crystal  symmetry  system  experiment  theory  remark  result
Mg2Cd3Se5  I-4m2  +1% biaxial strain in the (001) plane  -  GGA-PBEsol  doubtful  mean high-frequency relative permittivity 6.305; zero-frequency electronic refractive index (directional average) 2.511
tin zirconium iodide SnZrI$_6$  R-3  -  -  GGA-PBEsol  doubtful  mean high-frequency relative permittivity 9.135; zero-frequency electronic refractive index (directional average) 3.022
BaIBr  Pnma  -  -  r²SCAN  -  mean high-frequency relative permittivity 3.788; zero-frequency electronic refractive index (directional average) 1.946
BaZn2O3  Immm  -  -  r2SCAN+D3(BJ)  -  mean high-frequency relative permittivity 4.366; zero-frequency electronic refractive index (directional average) 2.090
Cd$_3$Sc$_3$As$_3$SeS$_2$  Cm  -  -  r²SCAN  -  mean high-frequency relative permittivity 6.865; zero-frequency electronic refractive index (directional average) 2.620
barium strontium calcium selenide BaSr$_2$CaSe$_4$  P2/m  -  -  r2SCAN+D3(BJ)-ATM  -  mean high-frequency relative permittivity 4.863; zero-frequency electronic refractive index (directional average) 2.205
Sc2GaAlN4  P4/mmm  -  -  GGA-PBEsol  doubtful  mean high-frequency relative permittivity 11.01; zero-frequency electronic refractive index (directional average) 3.317
niobium nitride Nb$_3$N$_5$  Cmcm  -  -  GGA-PBEsol  doubtful  mean high-frequency relative permittivity 13.42; zero-frequency electronic refractive index (directional average) 3.664
MgZnGeO$_4$  Imma  -  -  r2SCAN+D3(BJ)  -  mean high-frequency relative permittivity 3.586; zero-frequency electronic refractive index (directional average) 1.894
MgCd3Se2S2  Cmm2  -  -  r2SCAN+D3(BJ)-ATM  -  mean high-frequency relative permittivity 5.351; zero-frequency electronic refractive index (directional average) 2.313
FrRb3Te2  P-4m2  -  -  GGA-PBEsol  -  mean high-frequency relative permittivity 3.660; zero-frequency electronic refractive index (directional average) 1.913
NaScCuAgCl$_6$  R3  -  -  GGA-PBEsol  -  mean high-frequency relative permittivity 4.051; zero-frequency electronic refractive index (directional average) 2.013; Δn (n$_e$ − n$_o$) -0.099
SiGeN$_2$O  P2$_1$  -  -  GGA-PBEsol  -  mean high-frequency relative permittivity 3.742; zero-frequency electronic refractive index (directional average) 1.934
tetragonal strontium titanium oxide  -  -  SrTiO3 (cubic perovskite, Pm-3m): refractive index 2.38 (at 633 nm, 298 K); SrTiO3 (perovskite, Pm-3m): electronic permittivity 5.2; SrTiO3 (phase not stated): size of the birefringence 0.0024 (single crystal, fully 18O-substituted, approximate low-temperature maximum, under 1.40 kV/cm along [110], rotating analyzer)  r²SCAN  -  mean high-frequency relative permittivity 5.645; zero-frequency electronic refractive index (directional average) 2.376; Δn (n$_e$ − n$_o$) 0.003
sodium palladium selenide Na$_2$PdSe$_2$  Cmc2$_1$  -  -  r²SCAN  -  mean high-frequency relative permittivity 7.274; zero-frequency electronic refractive index (directional average) 2.697
InAu$_2$AsTe$_4$  P1  -  -  r²SCAN  doubtful  mean high-frequency relative permittivity 11.81; zero-frequency electronic refractive index (directional average) 3.436